First-principles data

Formula	Symmetry	System	Method	Result
YCr2Al20	Fd-3m	double counting: fixed, kelvin: 600, wavelength: 633	r²SCAN+DMFT at 600 K with a fixed double counting, paramagnetic, from the conductivity under 0.5 eV	ħω_p (DMFT, σ(ω) integrated from 0 to 0.5 eV) 5.50 eV
WO2F2 (tungsten difluoride dioxide)	Pmc21	-	HSE06	calculated VBM–CBM gap 3.8 eV
Ni2SbSe2	P63/mmc	-	r²SCAN+rVV10	shear modulus 27 GPa; Young's modulus (Y) 70 GPa
FePd5	Cmmm	-	r2SCAN	shear modulus 66 GPa; Young's modulus (Y) 177 GPa